Within LDA, ordered Zn₀.₅Hg₀.₅TiO₃ in R3, rhombohedral (uniaxially strained by +2.4% along [0001]) is found to have an E(ε) − E(0) of 3.176 meV/atom and a uniaxial stress (tension positive) of 3.913 GPa. Al₂Zr in P6/mmm, hexagonal (-4.5% strain along the [1-100] axis, no transverse cell relaxation) was studied in PET-MAD-S 1.6 (machine-learned potential), where its E(ε) − E(0) equals 24.90 meV/atom and its uniaxial stress (tension positive) equals -10.65 GPa. In3Ga3SSe5 in Cm (+1.5% biaxial strain in the (001) plane, other dimensions held) was studied in r2SCAN+D3(BJ), where its E(ε) − E(0) equals 2.338 meV/atom and its direction-averaged in-plane stress σip (positive for tension) equals 0.896 GPa. Within PBEsol, Rb4HCl2Br in P2/m (+1% uniaxial strain along [100], other dimensions held) is found to have an E(ε) − E(0) of 0.254 meV/atom and a uniaxial stress (tension positive) of 0.231 GPa. ordered Hg₀.₂₅Zn₀.₇₅S₀.₇₅Te₀.₂₅ in R3m, rhombohedral (uniaxially strained by -0.8% along [1-100]) was studied in HSE06, where its E(ε) − E(0) equals 0.316 meV/atom and its uniaxial stress (tension positive) equals -0.586 GPa. Within r2SCAN+rVV10+SOC, ordered Cd₀.₇₅Zn₀.₂₅Te in Amm2, orthorhombic (uniaxially strained by +1.5% along [100]) is found to have an E(ε) − E(0) of 0.962 meV/atom and a uniaxial stress (tension positive) of 0.623 GPa. Within vdW-DF3-opt1, Te in P3₁21, trigonal (+1.5% [0001]/[1-100] shear strain) (remark: doubtful: it relaxed to a cell whose proportions differ from the given one's by over 8%) is found to have an E(ε) − E(0) of 1.062 meV/atom and a stress in shear of 0.710 GPa. Within vdW-DF, NiO2F2 in P-1 (+2.4% uniaxial strain along [010], other dimensions held) is found to have an E(ε) − E(0) of 1.602 meV/atom and a uniaxial stress (tension positive) of 2.012 GPa.